DFT results

When the (110) facet of CaBi [P4/mmm] (7.9 Å thick film) is calculated with DFT-r2SCAN, the mean distance to the nearest neighbour is 3.384 Å, the distance between the film's outermost nuclei is 5.351 Å and the shortest distance between two atoms is 3.332 Å. When the (10-10) surface of FePt5 [P-62m] (8.2 Å film) is calculated with DFT-r2SCAN, the mean distance to the nearest neighbour is 2.642 Å, the distance between the film's outermost nuclei is 6.724 Å and the shortest distance between two atoms is 2.616 Å. When the (100) facet of TiRh2Si [I4/mmm] (5.9 Å thick film) is calculated with DFT-r2SCAN, the mean distance to the nearest neighbour is 2.498 Å, the distance between the film's outermost nuclei is 4.191 Å and the shortest distance between two atoms is 2.456 Å. When the (100) facet of Ba2TiSe4 [I4/mmm] (12.3 Å thick film) is calculated with DFT-r2SCAN, the mean distance to the nearest neighbour is 2.740 Å, the distance between the film's outermost nuclei is 10.54 Å and the shortest distance between two atoms is 2.365 Å. When the (100) facet of IrPdZnSn [I-4m2] (8.3 Å thick film) is calculated with DFT-r2SCAN, the mean distance to the nearest neighbour is 2.643 Å, the distance between the film's outermost nuclei is 6.834 Å and the shortest distance between two atoms is 2.570 Å. When the (010) facet of Pb4SnS3Se2 [Cm] (4.2 Å thick film) is calculated with DFT-HSE06, the mean distance to the nearest neighbour is 2.695 Å, the distance between the film's outermost nuclei is 2.417 Å and the shortest distance between two atoms is 2.600 Å. When the (100) surface of Co3Ga2Ge2 [Immm] (9.7 Å film) is calculated with DFT-r2SCAN, the mean distance to the nearest neighbour is 2.353 Å, the distance between the film's outermost nuclei is 8.360 Å and the shortest distance between two atoms is 2.242 Å. We ran DFT-r2SCAN on the (111) facet of RhIn2 [Fm-3m] (14.5 Å thick film) and found that its mean distance to the nearest neighbour is 2.715 Å, its distance between the film's outermost nuclei is 12.48 Å and its shortest distance between two atoms is 2.705 Å. We ran DFT-r2SCAN on the (10-10) facet of Ca2MgAg3 [P-3m1] (13.0 Å thick film) and found that its mean distance to the nearest neighbour is 2.942 Å, its distance between the film's outermost nuclei is 12.09 Å and its shortest distance between two atoms is 2.828 Å. When a free-standing 2D crystal of Ti2SiAsTe2 [P-4m2] (3-layer stack) is calculated with r2SCAN+D3(BJ), the mean distance to the nearest neighbour is 2.680 Å, the height between the outermost atoms is 25.96 Å and the mean spacing of the layers is 9.693 Å. When the (010) facet of Ca2Cu2Ga [C2/c] (11.1 Å thick film) is calculated with DFT-r2SCAN, the mean distance to the nearest neighbour is 2.646 Å, the distance between the film's outermost nuclei is 9.982 Å and the shortest distance between two atoms is 2.358 Å. We ran DFT-r2SCAN on the (110) facet of ordered TiGe0.5Si1.5 [Pmm2] (9.0 Å thick film) and found that its mean distance to the nearest neighbour is 2.579 Å, its distance between the film's outermost nuclei is 6.950 Å and its shortest distance between two atoms is 2.442 Å. When the (110) facet of Bi2Pd [Fm-3m] (7.2 Å thick film) is calculated with DFT-r2SCAN, the mean distance to the nearest neighbour is 2.831 Å, the distance between the film's outermost nuclei is 4.835 Å and the shortest distance between two atoms is 2.749 Å. When the (110) facet of Cs2TlMnCl6 [Fm-3m] (14.9 Å thick film) is calculated with DFT-r2SCAN, the mean distance to the nearest neighbour is 2.685 Å, the distance between the film's outermost nuclei is 14.28 Å and the shortest distance between two atoms is 2.271 Å. When the (11-20) facet of BaOsF6 [R-3] (7.5 Å thick film) is calculated with DFT-r2SCAN, the mean distance to the nearest neighbour is 2.038 Å, the distance between the film's outermost nuclei is 6.688 Å and the shortest distance between two atoms is 1.884 Å. When the (10-10) facet of ScAgGe [P-62m] (7.9 Å thick film) is calculated with DFT-r2SCAN, the mean distance to the nearest neighbour is 2.680 Å, the distance between the film's outermost nuclei is 6.177 Å and the shortest distance between two atoms is 2.591 Å.